Simulation summary

Calculations on O3 Tb1 V1 in Pnma, no. 62 with hybrid DFT (HSE06) (remark: 4f levels left out) yield a calculated minimum direct band gap of 2.36 eV and a calculated SOC-corrected band gap of 2.32 eV.
Calculations on Ga8 Li19 Rh1 Sc4 in F-43m, no. 216 with DFT (r2SCAN) yield a bulk elastic modulus of 41 GPa.